r2SCAN gives Eu5SiO4Cl6 (C2/c) an electron density of states mass of 0.28 m_e, an effective density of conduction states at 300 K of 3.7e+18 per cm³, a distance to the next conduction band of its spin of 0.19 eV, a distance to the conduction bottom of the other spin of 0.49 eV, a hole density of states mass of 22 m_e and an effective density of valence states at 300 K of 2.6e+21 per cm³.